r2SCAN predicts that Ru1 Sn2 (I4/mcm, #140) has an average vibrational frequency of the ruthenium atoms of 136 cm⁻¹ and an average vibrational frequency of the tin atoms of 121 cm⁻¹.
r2SCAN predicts that Ag2 As1 Na4 P1 (Amm2, #38) has a per-axis rms displacement of Na atoms from equilibrium at 0 K of 0.077 Å, a per-axis rms displacement of Ag atoms from equilibrium at 0 K of 0.046 Å, a per-axis rms displacement of As atoms from equilibrium at 0 K of 0.046 Å and a per-axis rms displacement of P atoms from equilibrium at 0 K of 0.057 Å.
HSE06+SOC predicts that electron transport in ordered Sn0.75Ge0.25Te (R3m, #160) has a S (600 K, doping 1e+18 cm⁻³) of -29 μV/K, a S (600 K, doping 1e+19 cm⁻³) of -240 μV/K, a S (600 K, doping 1e+20 cm⁻³) of -150 μV/K and a S (600 K, doping 1e+21 cm⁻³) of -91 μV/K.
r2SCAN+U predicts that ZnCoSi2O6 (C2/c) has an upper limit of the phonon spectrum of 1116 cm⁻¹, a frequency of the highest longitudinal optical (LO) mode at the Γ point of 1116 cm⁻¹, an average phonon frequency ⟨ω⟩ of 465 cm⁻¹, a Debye temperature from the first moment of the phonon density of states of 892 K, a largest frequency gap in the phonon band structure of 54 cm⁻¹ and a zero-point energy (ZPE) of 86.5 meV per atom.
r2SCAN+rVV10 gives P2 S6 V1 (P1, #1) (temp. 600 K) an a-axis lattice thermal conductivity of 4.8 W/m-K, a lattice thermal conductivity along the b axis of 4.6 W/m-K and a κL,c of 1.7 W/m-K.
r2SCAN+SOC predicts that Al1 P1 Si1 (R3m, #160) has an intrinsic electrical conductivity divided by the relaxation time at 900 K of 0.0035 ×10¹⁸ per Ω m s.
HSE06+SOC gives holes in CsCu2Sc3Te6 (C2/m) a S (300 K, doping 1e+18 cm⁻³) of 345 μV/K, a S (300 K, doping 1e+19 cm⁻³) of 163 μV/K and a S (300 K, doping 1e+20 cm⁻³) of 49 μV/K.
r2SCAN predicts that Ag2 Al2 S3 Te1 (C2, #5) has a largest linear electro-optic coefficient of 3.57 pm/V, a max. electro-optic FOM (n³r) of 51.8 pm/V and a maximum n³r/ε with ε along the applied field of 6.02 pm/V.
r2SCAN+rVV10 and r2SCAN gives α-SeO2 a phonon frequency ω of the mode with the highest Raman intensity of 874 cm⁻¹, an area percentage of the strongest Raman peak of 28, an absolute Raman scattering efficiency of the strongest line of 890 ×10⁻⁹ per cm per sr, a differential Raman cross section per unit volume summed over all lines of 3200 ×10⁻⁹ per cm per sr and an average electronic contribution to the dielectric constant of 3.92.
r2SCAN predicts that Ag2 O6 Te1 Ti1 (R3, #146) (temp. 300 K) has a lattice thermal conductivity (kL) of 1.5 W/m-K, a lattice thermal conductivity κ_pure of isotopically pure material of 1.5 W/m-K, a phonon thermal conductivity κph in grains of size 100 nm of 1.4 W/m-K, a thermal diffusivity α (lattice only) of 0.62 mm²/s, an isochoric heat capacity per unit volume of 2.46 MJ/(m³ K) and an anharmonic phonon linewidth as a percentage of phonon frequency (weighted by heat capacity) of 4.0.
HSE06+SOC gives p-type carriers in ordered Ga0.25Al0.75N (Cm, #8) a S (600 K, doping 1e+18 cm⁻³) of 703 μV/K, a S (600 K, doping 1e+19 cm⁻³) of 505 μV/K, a S (600 K, doping 1e+20 cm⁻³) of 315 μV/K and a S (600 K, doping 1e+21 cm⁻³) of 163 μV/K.
HSE06+SOC predicts that electrons in Fe(C4H4N8)(SCN)2·2H2O (P-1) (remark: The electrons are so heavy that they may hop rather than move in bands, which the calculation assumes) has a peak τ-scaled power factor σS²/τ at 300 K of 4.1 ×10¹⁰ W/(m K² s), a peak τ-scaled power factor σS²/τ at 600 K of 3.0 ×10¹⁰ W/(m K² s) and a peak τ-scaled power factor σS²/τ at 900 K of 2.2 ×10¹⁰ W/(m K² s).
r2SCAN+SOC predicts that holes in Ba2SiSe3S (P21/m) has a S (900 K, doping 1e+18 cm⁻³) of 694 μV/K, a S (900 K, doping 1e+19 cm⁻³) of 496 μV/K, a S (900 K, doping 1e+20 cm⁻³) of 298 μV/K and a S (900 K, doping 1e+21 cm⁻³) of 109 μV/K.
r2SCAN gives Ag1 F5 Zn1 (P-1, #2) an average on-site harmonic force constant for silver of 452 N/m, an average on-site harmonic force constant for zinc of 184 N/m and an average on-site harmonic force constant for fluorine of 119 N/m.
r2SCAN+SOC gives Ag1 I2 Tl1 (I4/mcm, #140) a thermopower S (undoped, T = 900 K) of -569 μV/K.
r2SCAN+rVV10 predicts that Ba2NiP2 (C2/m) has a shortest Ni–P distance of 2.23 Å and a shortest Ba–P distance of 3.20 Å.